Computed values

intermetallic Fe4Pt2Pd2Ni, film, in (100) orientation,, about 11 Å thick (on the ordered crystal's own axes), with Co for the outermost Pd / hybrid DFT (HSE06) / WF: 4.3 eV
ordered Mg2In2.5Ga0.5, film, in (001) orientation,, about 14 Å thick (on the ordered crystal's own axes) / DFT (PBEsol) / WF: 3.9 eV
SrMgPdSi2 in I-4m2, (100) surface, 8.5 Å film / DFT-LDA / WF: 3.2 eV
intermetallic V3Mo4(100) slab in I4/mmm, 7.6 Å film / DFT (PBEsol) / WF: 4.0 eV
vanadium nickel germanide VNiGe in P21/m, (100) surface, 10.9 Å film / DFT (r2SCAN) / WF: 4.3 eV
Sr2PdAuIn4 in Amm2, (010) surface, 6.8 Å film / DFT (r2SCAN) / WF: 3.4 eV
LaAg2Zn in R-3m, (11-20) surface, 9.1 Å film / optPBE-vdW / WF: 3.8 eV
IrRhZn4Si2, (11-20) film, about 8 Å thick / DFT (PBEsol) / WF: 4.9 eV
cerium platinum silicide CePtSi in I41md, (100) surface, 4.1 Å film / GAM / WF: 2.8 eV
titanium arsenide Ti2As in I4/mmm, (001) surface, 21.1 Å film / DFT-LDA / WF: 3.5 eV
niobium cobalt telluride NbCoTe2 in P3m1, two-dimensional (2D) nanosheet, 2 layers / TM (remark: doubtful) / WF: 4.8 eV
yttrium palladium antimonide YPd2Sb in P63/mmc, (11-20) surface, 11.3 Å film / DFT (PBEsol) / WF: 4.1 eV